Simulation summary

monoclinic Tl₂Pb₂VO₅ (#11) by r2SCAN+U -> bulk modulus B_0 21 GPa
orthorhombic Ho₂NiGe₆ (#38) by r2SCAN -> bulk modulus B_0 93 GPa
rhombohedral KYHf₃CN₄ (#160) by r2SCAN -> bulk modulus B_0 158 GPa
orthorhombic CuPdO₂ (#47) by r2SCAN -> bulk modulus B_0 174 GPa
rhombohedral Mg₂Al₇O (#166) by r2SCAN -> bulk modulus B_0 88 GPa
hexagonal CaNb₂CN₂ (#194) by r2SCAN -> bulk modulus B_0 219 GPa
monoclinic GaMo₂ReO₈ (#8) by r2SCAN -> bulk modulus B_0 202 GPa
Ba2Nb5V3O11N (Amm2) by r2SCAN -> bulk modulus B_0 199 GPa
monoclinic BaPbLa₂Ga₂O₈ (#4) by r2SCAN -> bulk modulus B_0 97 GPa
tetragonal YOF (#129) by r2SCAN -> bulk modulus B_0 136 GPa
Be2Al2CSe2S (Pmm2) by r2SCAN -> bulk modulus B_0 100 GPa
rhombohedral Mg₄Ni₆Ge₂AsO₁₆ (#166) by r2SCAN+U -> bulk modulus B_0 170 GPa